First-principles data

r2SCAN+U predicts that B2 In1 Mn1 O6 [P-1, #2] (at 600 K) has an intragrain lattice thermal conductivity along a for a grain size of 100 nm of 5.6 W/(m·K), a grain-interior phonon thermal conductivity parallel to b at 100 nm grain size of 4.6 W/(m·K) and a phonon thermal conductivity in the c direction inside one 100 nm grain of 4.0 W/(m·K).
HSE06 + spin-orbit coupling gives electrons in Sc2Pt3Si2 [Pbam] a Seebeck coefficient (1e+18 cm⁻³ doping, 900 K) of 21 μV/K, a Seebeck coefficient (1e+19 cm⁻³ doping, 900 K) of 21 μV/K, a Seebeck coefficient (1e+20 cm⁻³ doping, 900 K) of 19 μV/K and a Seebeck coefficient (1e+21 cm⁻³ doping, 900 K) of -9 μV/K.
r2SCAN+U gives Mn5 O15 Sr6 [R32, #155] (at 300 K) an intragrain lattice thermal conductivity along a for a grain size of 100 nm of 1.2 W/(m·K), a grain-interior phonon thermal conductivity parallel to b at 100 nm grain size of 1.2 W/(m·K) and a phonon thermal conductivity in the c direction inside one 100 nm grain of 3.1 W/(m·K).
DFT (r2SCAN) predicts that Cl1 H1 Lu1 [R-3m, #166] has an intraband plasma frequency Ωp of 1.5 eV, a root-mean-square Fermi velocity of 0.29 ×10⁶ m/s, a N(EF) for both spins of 0.19 per eV per atom, a λ of 0.20, a λtr of 0.24 and a phonon energy at 50% of the integrated transport EPC strength λtr of 13 meV.
HSE06 + spin-orbit coupling gives Ga3 Ir1 [P4_2/mnm, #136] an intrinsic carrier concentration at room temperature of 1.7e+19 cm⁻³, an intrinsic carrier concentration at 600 K of 4.6e+19 cm⁻³ and an intrinsic carrier concentration at 900 K of 9.7e+19 cm⁻³.
DFT (r2SCAN) gives Zr5ZnSb3 [P63/mcm] an intrinsic resistivity at 300 K of 48.0 micro-ohm cm.
r2SCAN+U predicts that Mn1 O11 Rb2 U3 [R-3c, #167] (at 600 K) has a phonon thermal conductivity along the a axis of 1.4 W/(m·K), a lattice thermal conductivity along [010] of 1.4 W/(m·K) and a lattice thermal conductivity along the c axis of 1.5 W/(m·K).
DFT (r2SCAN) gives Al2 As2 K1 Na1 O9 [Pnma, #62] a highest lattice vibrational frequency of 969 cm⁻¹, a frequency of the highest longitudinal optical (LO) mode at the Γ point of 969 cm⁻¹, a first moment of the normalized phonon density of states of 411 cm⁻¹, a Debye temperature from the mean lattice vibrational frequency of 788 K, a max. phononic bandgap width of 28 cm⁻¹ and a zero-point energy of 76.4 meV per atom.
DFT (r2SCAN) gives Ca2 Mg1 O6 Ru1 [P2_1/c, #14] (remark: without LO-TO splitting) a top zone-centre optical mode of 745 cm⁻¹.
DFT (r2SCAN) gives Fe1 Ga1 La3 S7 [P6_3, #173] (at 300 K) a median mean free path of heat-carrying phonons of 19 nm, a median heat-carrier speed of 2.2 km/s and a median τ of heat-carrying phonons of 6.2 ps.
PBEsol + spin-orbit coupling predicts that Si1 Te2 Y3 [Immm, #71] has an intraband plasma frequency Ωp of 3.7 eV, a root-mean-square Fermi velocity of 0.64 ×10⁶ m/s, a logarithmic average phonon frequency ω_log of 15 meV, a λ-weighted rms phonon frequency √⟨ω²⟩ of 19 meV, a λ⟨ω²⟩ of 88 meV² and a λ-weighted median phonon energy of 15 meV.
r2SCAN+rVV10 and r2SCAN gives PS3F [Pc] (remark: signs depend on the cell's orientation) a piezoelectric tensor component e11 of -0.18 C/m2, a piezoelectric tensor component e12 of -0.09 C/m2, a piezoelectric tensor component e13 of 0.02 C/m2, a piezoelectric tensor component e15 of -0.04 C/m2, a piezoelectric tensor component e24 of -0.05 C/m2 and a piezoelectric tensor component e26 of -0.02 C/m2.